DFT results

| crystal | case | functional | remark | result |
|---|---|---|---|---|
| am-InGaZnO4 | O atom (bonded to 2 In and 1 Zn; 3.53 Å from the defect) at an O vacancy (charge 0; the missing O was bonded to 3 In and 1 Ga; nearest metals In at 1.7 Å, In at 2.2 Å, Ga at 2.2 Å, In at 2.3 Å and Ga at 3.5 Å) | LAK on r2SCAN geometries | such values missed their lab check; a learned potential made the glass; it may ionize in a larger cell | ¹⁷O C_Q 4.45 MHz |
| amorphous In-Ga-Zn oxide (In:Ga:Zn = 2:1:2) | O atom (bonded to 1 In and 3 Zn at 1.95 to 2.40 Å), defect-free, quenched sample 2 | r2SCAN with semicore states | such values missed their lab check; a learned potential made the glass | ¹⁷O C_Q 2.57 MHz |
| a-In–Ga–Zn–O with cation ratio In:Ga:Zn = 4:2:3 | O atom (bonded to 3 In and 1 Zn; 3.80 Å from the defect) at interstitial H (charge -1; as H on metal; nearest metals Ga at 1.8 Å, In at 1.8 Å, Zn at 2.5 Å, In at 2.8 Å and Ga at 2.8 Å) | r2SCAN | such values missed their lab check; a learned potential made the glass; usually not the lowest form at this charge | ¹⁷O C_Q 2.97 MHz; quadrupolar asymmetry parameter ηQ 0.65 |